Simulation summary

monoclinic ZrO2, F_O-Ga_Zr complex, charge 0, on the O site with 3 Zr at 2.05 to 2.16 Å, atom: F with 2 Zr at 2.19 to 2.26 Å, 1 Ga at 2.32 Å and 5 O at 2.59 to 2.80 Å, part of the defect by DFT-r2SCAN -> ground-state partial charge on fluorine from Bader analysis -0.80 e
amorphous Al2O3 with a surface fluorine density of 7.2 nm⁻², F atom (in CF; bonded to C) of reacted CF2 (split into CF (on Al and O) and F (on Al)), adsorbate coverage of 0.90 per nm² by r2SCAN on r2SCAN+rVV10 geometries (remark: one small patch, and a learned potential made the glass; the surface is metastable, as it has a lower form; other products may be lower) -> Bader effective charge of fluorine in the ground state -0.65 e, QTAIM charge of F in the presence of the core hole, including the hole's charge 0.06 e, gain in QTAIM electron population of the adsorbate due to the core hole (exaggerates the charge transfer) 0.33
cubic Sc2O3 in Ia-3, cubic, F_O-F_O complex, charge -2, atom: F with 3 Sc at 2.04 to 2.19 Å, 1 F at 2.38 Å and 2 O at 2.59 to 2.64 Å, part of the defect by DFT-r2SCAN (remark: leaves out electrons in basins with no nucleus) -> ground-state partial charge on fluorine from Bader analysis -0.81 e
pristine GaN(10-10), F atom (bonded to Si, and to Ga of the surface; F-Si 1.92 Å, F-surface Ga 1.92 Å) of intact adsorbed SiF4, adsorbate coverage of 1.01 per nm² by r2SCAN on r2SCAN+rVV10 geometries (remark: partly dissociated, with a bond stretched by over 18%) -> Bader effective charge of fluorine in the ground state -0.80 e, QTAIM charge of F in the presence of the core hole, including the hole's charge -0.04 e, gain in QTAIM electron population of the adsorbate due to the core hole (exaggerates the charge transfer) 0.21
(-111) face of monoclinic-phase HfO2 hydroxylated to 2.3 terminal and 2.3 bridging OH nm⁻² with 2.3 coadsorbed H2O nm⁻², F atom (bonded to C; one of 6 alike) of intact adsorbed hexafluoroacetylacetone (enol), adsorbate coverage of 0.76 per nm² by r2SCAN on r2SCAN+rVV10 geometries (remark: at best metastable, as a reacted form is lower; a bond of the surface opens) -> Bader effective charge of fluorine in the ground state -0.66 e, QTAIM charge of F in the presence of the core hole, including the hole's charge 0.07 e, gain in QTAIM electron population of the adsorbate due to the core hole (exaggerates the charge transfer) 0.11, spread of the F 1s initial-state shifts across like atoms (highest minus lowest) 0.21 eV
hydroxylated hexagonal La2O3(0001), with 10.0 OH per nm², F atom (bonded to 3 La of the surface) of reacted F2 (split into 2 × F (on La)), coverage 0.83 per nm² by r2SCAN on r2SCAN+rVV10 geometries (remark: one of several forms of this termination; the surface is metastable, as it has a lower form; other products may be lower) -> Bader effective charge of fluorine in the ground state -0.82 e
excess fluorine atom in a-Ru70Ta30, in one cell, at the most stable site, with nearby atoms Ta 2.16, Ta 2.20, Ta 2.24, Ru 2.29 Å away by DFT-r2SCAN (remark: a most stable site has a host atom moved to another place, and a lower one may have been missed; a learned potential made the glass) -> net Bader charge of the fluorine atom -0.82 e, approximate partial molar volume of fluorine (per atom) 8.4 Å^3, maximum host-atom displacement d_max (found for ruthenium) 3.19 Å
cubic Y2O3, F_O-Si_Y complex, charge 0, on the Y site with 6 O at 2.25 to 2.33 Å, atom: F with 3 Y at 2.25 to 2.38 Å and 2 O at 2.82 to 2.83 Å, part of the defect by DFT-r2SCAN -> ground-state partial charge on fluorine from Bader analysis -0.84 e